Within Boltzmann equation in PET-MAD, on a structure that the potential relaxed and DFT didn't, tetragonal thorium phosphide (ThP2) in I4mm (temperature: 300) is found to have a ratio of coherences' conductivity κ_C to total lattice thermal conductivity at room temperature (Boltzmann equation, machine-learned force field) of 1 %, a 4-phonon scattering normalised by total scattering for heat-transporting modes at room temperature (phonon Boltzmann equation, MLFF) of 5 % and a phonon MFP at 50% of cumulative κ_L at room temperature from the Boltzmann transport equation with an MLIP of 96.2 nm.

monoclinic NbOI2 in C2 (temperature: 300) was studied in Boltzmann equation in PET-MAD, on a structure that the potential relaxed and DFT didn't, where its ratio of coherences' conductivity κ_C to total lattice thermal conductivity at room temperature (Boltzmann equation, machine-learned force field) equals 1 %, its 4-phonon scattering normalised by total scattering for heat-transporting modes at room temperature (phonon Boltzmann equation, MLFF) equals 12 % and its phonon MFP at 50% of cumulative κ_L at room temperature from the Boltzmann transport equation with an MLIP equals 39.8 nm.

Within Boltzmann equation in PET-MAD, on a structure that the potential relaxed and DFT didn't, Cu4TiSe4 in P-43m (temperature: 300) is found to have a ratio of coherences' conductivity κ_C to total lattice thermal conductivity at room temperature (Boltzmann equation, machine-learned force field) of 4 %, a 4-phonon scattering normalised by total scattering for heat-transporting modes at room temperature (phonon Boltzmann equation, MLFF) of 17 % and a phonon MFP at 50% of cumulative κ_L at room temperature from the Boltzmann transport equation with an MLIP of 95.1 nm.

Within Boltzmann equation in PET-MAD, on a structure that the potential relaxed and DFT didn't, hexagonal CsBaBi intermetallic in P6_3/mmc (temperature: 300) is found to have a ratio of coherences' conductivity κ_C to total lattice thermal conductivity at room temperature (Boltzmann equation, machine-learned force field) of 6 %, a 4-phonon scattering normalised by total scattering for heat-transporting modes at room temperature (phonon Boltzmann equation, MLFF) of 14 % and a phonon MFP at 50% of cumulative κ_L at room temperature from the Boltzmann transport equation with an MLIP of 12.3 nm.

rhombohedral zinc platinum oxide (Zn2Pt3O8) in R-3m (temperature: 300) was studied in Boltzmann equation in PET-MAD, on a structure that the potential relaxed and DFT didn't, where its ratio of coherences' conductivity κ_C to total lattice thermal conductivity at room temperature (Boltzmann equation, machine-learned force field) equals 1 %, its 4-phonon scattering normalised by total scattering for heat-transporting modes at room temperature (phonon Boltzmann equation, MLFF) equals 8 % and its phonon MFP at 50% of cumulative κ_L at room temperature from the Boltzmann transport equation with an MLIP equals 187.9 nm.

Within Boltzmann equation in PET-MAD, on a structure that the potential relaxed and DFT didn't, K2Zn2O3 in P21/c (temperature: 300) is found to have a ratio of coherences' conductivity κ_C to total lattice thermal conductivity at room temperature (Boltzmann equation, machine-learned force field) of 11 %, a 4-phonon scattering normalised by total scattering for heat-transporting modes at room temperature (phonon Boltzmann equation, MLFF) of 17 % and a phonon MFP at 50% of cumulative κ_L at room temperature from the Boltzmann transport equation with an MLIP of 15.4 nm.

Within Boltzmann equation in PET-MAD, on a structure that the potential relaxed and DFT didn't, tetragonal ZnBaAsF in P4/nmm (temperature: 300) is found to have a ratio of coherences' conductivity κ_C to total lattice thermal conductivity at room temperature (Boltzmann equation, machine-learned force field) of 3 %, a 4-phonon scattering normalised by total scattering for heat-transporting modes at room temperature (phonon Boltzmann equation, MLFF) of 7 % and a phonon MFP at 50% of cumulative κ_L at room temperature from the Boltzmann transport equation with an MLIP of 20.0 nm.

Within Boltzmann equation in PET-MAD, on a structure that the potential relaxed and DFT didn't, KSb in I41/a (temperature: 300) is found to have a ratio of coherences' conductivity κ_C to total lattice thermal conductivity at room temperature (Boltzmann equation, machine-learned force field) of 18 %, a 4-phonon scattering normalised by total scattering for heat-transporting modes at room temperature (phonon Boltzmann equation, MLFF) of 12 % and a phonon MFP at 50% of cumulative κ_L at room temperature from the Boltzmann transport equation with an MLIP of 15.6 nm.

Within Boltzmann equation in PET-MAD, on a structure that the potential relaxed and DFT didn't, monoclinic LaAsO4 in P2_1/c (temperature: 300) is found to have a ratio of coherences' conductivity κ_C to total lattice thermal conductivity at room temperature (Boltzmann equation, machine-learned force field) of 16 %, a 4-phonon scattering normalised by total scattering for heat-transporting modes at room temperature (phonon Boltzmann equation, MLFF) of 9 % and a phonon MFP at 50% of cumulative κ_L at room temperature from the Boltzmann transport equation with an MLIP of 11.3 nm.

Within Boltzmann equation in PET-OMat, on a structure that the potential relaxed and DFT didn't, monoclinic Tm2PS2F in P2_1/m (temperature: 300) is found to have a ratio of coherences' conductivity κ_C to total lattice thermal conductivity at room temperature (Boltzmann equation, machine-learned force field) of 10 %, a 4-phonon scattering normalised by total scattering for heat-transporting modes at room temperature (phonon Boltzmann equation, MLFF) of 7 % and a phonon MFP at 50% of cumulative κ_L at room temperature from the Boltzmann transport equation with an MLIP of 18.8 nm.

cubic cesium telluride (Cs2Te) in Fm-3m (temperature: 300) was studied in Boltzmann equation in PET-MAD, on a structure that the potential relaxed and DFT didn't, where its ratio of coherences' conductivity κ_C to total lattice thermal conductivity at room temperature (Boltzmann equation, machine-learned force field) equals 5 %, its 4-phonon scattering normalised by total scattering for heat-transporting modes at room temperature (phonon Boltzmann equation, MLFF) equals 25 % and its phonon MFP at 50% of cumulative κ_L at room temperature from the Boltzmann transport equation with an MLIP equals 10.5 nm.

CuZn3RhO5 in P3m1 (temperature: 300) was studied in Boltzmann equation in PET-MAD, on a structure that the potential relaxed and DFT didn't, where its ratio of coherences' conductivity κ_C to total lattice thermal conductivity at room temperature (Boltzmann equation, machine-learned force field) equals 1 %, its 4-phonon scattering normalised by total scattering for heat-transporting modes at room temperature (phonon Boltzmann equation, MLFF) equals 9 % and its phonon MFP at 50% of cumulative κ_L at room temperature from the Boltzmann transport equation with an MLIP equals 59.3 nm.

orthorhombic lanthanum scandium selenide (LaScSe3) in Pnma (temperature: 300) was studied in Boltzmann equation in PET-MAD, on a structure that the potential relaxed and DFT didn't, where its ratio of coherences' conductivity κ_C to total lattice thermal conductivity at room temperature (Boltzmann equation, machine-learned force field) equals 9 %, its 4-phonon scattering normalised by total scattering for heat-transporting modes at room temperature (phonon Boltzmann equation, MLFF) equals 9 % and its phonon MFP at 50% of cumulative κ_L at room temperature from the Boltzmann transport equation with an MLIP equals 18.4 nm.

Within Boltzmann equation in PET-MAD, on a structure that the potential relaxed and DFT didn't, hexagonal calcium beryllium arsenide (Ca2BeAs2) in P-6m2 (temperature: 300) is found to have a ratio of coherences' conductivity κ_C to total lattice thermal conductivity at room temperature (Boltzmann equation, machine-learned force field) of 2 %, a 4-phonon scattering normalised by total scattering for heat-transporting modes at room temperature (phonon Boltzmann equation, MLFF) of 9 % and a phonon MFP at 50% of cumulative κ_L at room temperature from the Boltzmann transport equation with an MLIP of 15.9 nm.

Within Boltzmann equation in PET-MAD, on a structure that the potential relaxed and DFT didn't, hexagonal Th2CuAsN2 in P6_3/mmc (temperature: 300) is found to have a ratio of coherences' conductivity κ_C to total lattice thermal conductivity at room temperature (Boltzmann equation, machine-learned force field) of 2 %, a 4-phonon scattering normalised by total scattering for heat-transporting modes at room temperature (phonon Boltzmann equation, MLFF) of 12 % and a phonon MFP at 50% of cumulative κ_L at room temperature from the Boltzmann transport equation with an MLIP of 19.9 nm.

tetragonal strontium molybdenum oxide (SrMoO4) in I4_1/amd (temperature: 300) was studied in Boltzmann equation in PET-MAD, on a structure that the potential relaxed and DFT didn't, where its ratio of coherences' conductivity κ_C to total lattice thermal conductivity at room temperature (Boltzmann equation, machine-learned force field) equals 12 %, its 4-phonon scattering normalised by total scattering for heat-transporting modes at room temperature (phonon Boltzmann equation, MLFF) equals 23 % and its phonon MFP at 50% of cumulative κ_L at room temperature from the Boltzmann transport equation with an MLIP equals 11.4 nm.